Computed values

formula; space group; system; method; remark; zero-phonon line for electron capture in charge state +3 [eV]; Franck-Condon shift dFC for capture of an electron by a center of charge +3 [eV]; luminescence peak if a centre of charge +3 captures an electron radiatively [eV]; emission FWHM at 300 K for electron capture in charge state +3 [eV]
cubic ordered Ga0.25Al0.75P; No. 215; Al self-interstitial (Al_{i}); DFT-HSE06; further charges may be stable; 1.23; 0.08; 1.16; 0.15